First-principles data

PrAuGe [P63mc] / optPBE-vdW / DOS near E_F (about ±0.2 eV): 1.769 states/eV per atom / spin polarization P close to the Fermi level: 92.63 % / maximum spin magnetic moment on a single atom: 2.021 μ_B
VGa [Cmcm] / HSE06 / DOS near E_F (about ±0.2 eV): 0.233 states/eV per atom / average Fermi velocity: 4.477 10⁵ m/s